DFT results

We ran r2SCAN meta-GGA on CuMn$_2$InS$_4$ (I$\bar{4}$2m) and found that its electron band mass is 0.35 mₑ. We ran DFT (PBEsol) on BePb$_4$SSe$_4$ (I4/m) and found that its ΔH$_f$ is -0.43 eV per atom.